Computed values

Q: What does r2SCAN give for a substitutionally disordered alloy of Gd0.5Er0.5VO4 (space group #141)?
A: The average size of the atomic-sphere spin moments on gadolinium sites with erbium 4f moments left out is 6.87 μB.